| Formula | Symmetry | Theory | Theoretical density [g/cc] | Signed distance to the hull of all other phases (positive above) [meV/atom] | Energy of cohesion [eV atom⁻¹] |
|---|---|---|---|---|---|
| HgCdTeSe | R3m | r2SCAN+rVV10 | 6.83 | 41 | 2.22 |